{"compound": "Sn2OF2", "space_group": "C2/m", "system": "-1.5% uniaxial strain along [001]", "method": "HSE06@PBE", "computed band gap E_g [eV]": 3.21}